crystal	space group	system	theory	result
ZnSbAsO6	P42nm	(100) surface	HSE06, with the vacuum from r2SCAN+rVV10	E_vac − E_VBM (HSE06) 9.37 eV; hybrid-functional (HSE06) electron affinity at the most stable facet 6.81 eV
trigonal F1 Ge1 N1(0001) surface	P3̄m1	-	HSE06, as a correction to r2SCAN+rVV10	E_vac − E_VBM (HSE06) 11.70 eV; depth of the HSE06 conduction band minimum below the vacuum level 10.02 eV
InClF2	Cmcm	(010) surface	HSE06, as a correction to r2SCAN+rVV10	E_vac − E_VBM (HSE06) 9.22 eV; hybrid-functional (HSE06) electron affinity at the most stable facet 4.55 eV
lithium niobate-type MgGeO₃(112̄0) surface	-	against: InP	HSE06, as a correction to r2SCAN+rVV10	E_vac − E_VBM (HSE06) 8.96 eV; depth of the HSE06 conduction band minimum below the vacuum level 4.28 eV